Computed values

Task: estimate the ωB97X-D3(BJ) result for the gas-phase protolysis Ru(Me-amd)2(CO)2 + N2H4 → Ru(Me-amd)(NH2NH)(CO)2 + HMe-amd (HMe-amd: N,N'-dimethylacetamidine, Me-amd: N,N'-dimethylacetamidinate).
Answer: length of the newly formed Ru–N bond in the first product 2.04 Å, Mayer bond index for the Ru-N bond formed in the first product 1.19, q_Ru (Hirshfeld, product 1) 0.39 e, length of the new hydrogen–nitrogen bond in the second reaction product 1.00 Å and MBO(H–N) for the new bond in the second product 0.97